Calculated properties

Calculations on the Ruᵢ defect in alpha-quartz GeO₂ in P3₁21, #152 (at the energy minimum of the migration path) with r²SCAN (remark: the supercell may bias an open shell's anisotropy; not checked against measurements) yield a minimum principal component of the elastic dipole tensor, charge state +1, Fermi level at the valence band maximum (positive for expansion) of -0.9 eV, an elastic dipole tensor, middle principal component, q = +1, EF at VBM, positive if the defect expands the lattice of 2.9 eV and a largest principal value of the elastic dipole tensor in charge state +1 with the Fermi level at the VBM (positive for lattice expansion) of 7.3 eV.
With r²SCAN, we obtain for the N(C)–P(C) pair in 4H-SiC (most favourable atomic arrangement for each defect charge) (remark: not checked against measurements) a minimum principal component of the elastic dipole tensor, charge state +1, Fermi level at the valence band maximum (positive for expansion) of 11.3 eV, an elastic dipole tensor, middle principal component, q = +1, EF at VBM, positive if the defect expands the lattice of 13.5 eV and a largest principal value of the elastic dipole tensor in charge state +1 with the Fermi level at the VBM (positive for lattice expansion) of 16.8 eV.